DFT results

| Formula | Case | Method | ⁶⁹Ga nuclear quadrupole coupling eQV_zz/h [MHz] | Integrated spin magnetization in the atom's Voronoi volume [electrons] |
|---|---|---|---|---|
| hexagonal GaN | manganese–beryllium complex (MnGa–BeGa), charge -1, spin 2, about Cs symmetry, nucleus: Ga with 4 N at 1.93 to 1.97 Å, 3.13 Å from the atom with the most spin, mean of 2 alike | DD-PBE0 on HSE06 geometries | -9.70 | 0.013 |